Calculated properties

Task: estimate the r²SCAN result for LiMgAl₃Si₉O₂₄ in No. 146.
Answer: magnetization M 0.00 μ_B/atom

Q: What does r²SCAN give for AcAl₄ in No. 139?
A: The magnetization M is 0.00 μ_B/atom.

Task: estimate the r²SCAN result for Rh₂CoSi in No. 225.
Answer: magnetization M 0.72 μ_B/atom

Task: estimate the r²SCAN result for K2TaNbO6 in P4mm.
Answer: magnetization M 0.00 μ_B/atom